Calculations on CoB(110) (space group I4_1/amd, tetragonal) (slab thickness = 6.2 Å) with LDA (remark: doubtful: it includes the strain energy of another functional's geometry) yield a specific surface energy of 2.80 J/m^2.